Calculated properties

Interstitial He in Ba2InSbO6 (space group Fm-3m) was studied in r2SCAN meta-GGA (remark: in a cell of 20 atoms), where its binding energy of a single interstitial He atom equals -1.64 eV and its relaxation volume Ω_rel of an interstitial helium atom equals 5.5 Å^3.
Within r2SCAN meta-GGA, He at an interstitial site in Hf2GeC (space group P63/mmc) is found to have a binding energy of a single interstitial He atom of -2.75 eV, a relaxation volume Ω_rel of an interstitial helium atom of 8.3 Å^3 and a ΔM_tot of the cell on adding one He atom of 0.00 μB.
He at an interstitial site in Ti9C6Sb2 (space group C2/m) was studied in r2SCAN meta-GGA, where its binding energy of a single interstitial He atom equals -0.67 eV, its relaxation volume Ω_rel of an interstitial helium atom equals 0.1 Å^3 and its ΔM_tot of the cell on adding one He atom equals 1.14 μB.
Within r2SCAN meta-GGA, He at an interstitial site in HfTa2P (space group Cmcm) (remark: in a cell of 24 atoms) is found to have a binding energy of a single interstitial He atom of -3.70 eV and a relaxation volume Ω_rel of an interstitial helium atom of 5.1 Å^3.
He at an interstitial site in ilmenite-type CuVO3 (space group R-3) was studied in r2SCAN meta-GGA, where its binding energy of a single interstitial He atom equals -1.32 eV, its relaxation volume Ω_rel of an interstitial helium atom equals 3.7 Å^3 and its ΔM_tot of the cell on adding one He atom equals 0.00 μB.
Within r2SCAN meta-GGA, He at an interstitial site in KHf4Nb2N9 (space group Cmcm) is found to have a binding energy of a single interstitial He atom of -0.04 eV, a relaxation volume Ω_rel of an interstitial helium atom of 1.8 Å^3 and a ΔM_tot of the cell on adding one He atom of 0.00 μB.
He at an interstitial site in Zr5Sn3N (space group P63/mcm) was studied in r2SCAN meta-GGA, where its binding energy of a single interstitial He atom equals -3.04 eV, its relaxation volume Ω_rel of an interstitial helium atom equals 8.3 Å^3 and its ΔM_tot of the cell on adding one He atom equals 0.00 μB.
He at an interstitial site in Zr5Ti4N10 (space group P-1) was studied in r2SCAN meta-GGA (remark: in a cell of 19 atoms), where its binding energy of a single interstitial He atom equals -0.77 eV and its relaxation volume Ω_rel of an interstitial helium atom equals 1.5 Å^3.
Within r2SCAN meta-GGA, interstitial He in RbBaHf6N9 (space group C2) is found to have a binding energy of a single interstitial He atom of -0.12 eV, a relaxation volume Ω_rel of an interstitial helium atom of 0.6 Å^3 and a ΔM_tot of the cell on adding one He atom of 0.00 μB.
Within r2SCAN meta-GGA, He at an interstitial site in Al17O21N3 (space group P1) is found to have a binding energy of a single interstitial He atom of -1.26 eV, a relaxation volume Ω_rel of an interstitial helium atom of 3.5 Å^3 and a ΔM_tot of the cell on adding one He atom of 0.00 μB.
Within r2SCAN meta-GGA, He at an interstitial site in EuOs2P2 (space group I4/mmm) (remark: in a cell of 15 atoms) is found to have a binding energy of a single interstitial He atom of -1.32 eV and a relaxation volume Ω_rel of an interstitial helium atom of 28.9 Å^3.
He at an interstitial site in NaTaS2 (space group P-6m2) was studied in r2SCAN meta-GGA, where its binding energy of a single interstitial He atom equals -0.60 eV, its relaxation volume Ω_rel of an interstitial helium atom equals 3.3 Å^3 and its ΔM_tot of the cell on adding one He atom equals 0.00 μB.